DFT results

At the r²SCAN+U level, CrOF (Pmn21) shows an E_form of -2.62 eV per atom. According to r2SCAN, Fr2TlSb (Fm-3m) has a net magnetic moment μ of 0.00 μB/atom. At the r2SCAN level, MgAl2Se4 (R-3m) shows a bulk modulus of 27 GPa. At the r²SCAN+rVV10 level, SnMoO5 (P21/c) shows an E_form of -1.99 eV per atom. According to r2SCAN, Ta4Mn5CoAl2 (120) (Amm2) has a specific surface energy of 2.47 J/m². According to r2SCAN, WNiCu2 (P-3) has a density ρ of 12.40 g cm⁻³, an E_compound − E_competing phases of 73 meV atom⁻¹, a cohesive energy of 5.05 eV per atom and a D(EF) of 0.50 per eV per atom. According to r2SCAN, WMo2N3 (Cm) has a net magnetic moment μ of 0.00 μB/atom. According to r2SCAN, LaYH4 (I41/amd) has an E_form of -0.75 eV per atom.